{"compound": "Ti5Si3 (pentatitanium trisilicide)", "space_group": "I4/mcm", "system": "(001) surface plane, terminated by a half-occupied layer of Si, with 2 Ti beneath", "method": "r2SCAN meta-GGA", "moment within spheres of topmost atoms (Ti) [μB]": 0.48}
{"compound": "CuAu-ordered Ga2AsP", "space_group": "P-4m2", "system": "O on P's site", "method": "r2SCAN with HSE06 band edges", "remark": "further charges may be stable", "transition level above valence band (+1/-1) [eV]": 0.99, "transition level below conduction band (+1/-1) [eV]": 0.91}
{"compound": "AlMoO3", "space_group": "P21/m", "method": "r2SCAN+U", "volume [Å³ per atom]": 11.9}
{"compound": "BiInO3", "space_group": "C2/c", "system": "(111) surface, ending in half a plane of O over Bi", "method": "r2SCAN meta-GGA", "surface energy [J/m²]": 0.75}
{"compound": "Y3Ge4", "space_group": "Cmcm", "system": "P at infinite dilution", "method": "r2SCAN meta-GGA", "remark": "it replaces Ge", "heat of solution at saturation [eV]": 0.73, "change of volume [Å³ per solute atom]": -3.7}
{"compound": "BiS2 (bismuth disulfide)", "space_group": "C2/m", "system": "Cl_S, 4i position, fractional coordinates 0.16, 0, 0.84", "method": "r2SCAN+rVV10 with HSE06 band edges", "zero phonon line (hole capture at charge -1) [eV]": 0.89, "relaxation energy (hole capture at charge -1) [eV]": 0.48, "mean phonon energy (hole capture at charge -1) [meV]": 20, "lower bound on the Huang Rhys factor (hole capture at charge -1)": 23.8, "classical barrier to nonradiative capture (hole capture at charge -1) [eV]": 0.09, "emission peak if radiative (hole capture at charge -1) [eV]": 0.41}
{"compound": "(100) BaSrAg2Se2F2 surface", "space_group": "P4mm", "system": "SrAgSeF-terminated, with BaAgSeF beneath, from the bulk band edges", "method": "r2SCAN meta-GGA", "electron affinity [eV]": 2.97}
{"compound": "β-silicon nitride", "system": "As_N, Wyckoff position 6h (0.33, 0.3, 0.25)", "method": "HSE06 hybrid DFT", "remark": "further charges may be stable", "transition level above valence band (+2/0) [eV]": 0.96, "transition level below conduction band (+2/0) [eV]": 4.81, "transition level above valence band (0/-3) [eV]": 5.16, "transition level below conduction band (0/-3) [eV]": 0.60, "transition level above valence band (-3/-4) [eV]": 5.29, "transition level below conduction band (-3/-4) [eV]": 0.48}